Calculated properties

Calculations on In3GaPAs3 (Pm) with DFT-PBEsol yield an average distance d_avg from In to the 4 nearest atoms of 2.603 angstrom.